Calculated properties

Calculations on amorphous HfO2 with 5.0 HF nm⁻² adsorbed on the clean surface (1.20 nm² cell) with r²SCAN+rVV10 (remark: a rebuilt layer, which a real surface needn't reach; from a provisional projection; one patch of a glass that a learned potential made) yield a mean ICOHP per F–Hf bond, added F with 1 Hf neighbours of -6.27 eV and an ICOBI-derived mean bond order of F–Hf bonds formed by added F having 1 Hf in the first coordination shell of 0.71.